crystal & case & functional & lowest stable charge [e] \\
\hline
t-zirconium oxide & Hf substitutional on Zr & r2SCAN with HSE06 band edges & 0.00 \\